GaTi₂C MAX phase / Meep, on r²SCAN / polarization extinction ratio (PER) of the wire grid at 365 nm: 29.1 dB / transmission of the wire grid at 365 nm: 65 %
Cu2MgSnTe4 (space group I-42m) / strained cells' stresses (r²SCAN) / longitudinal modulus used as AMSET input: 74 GPa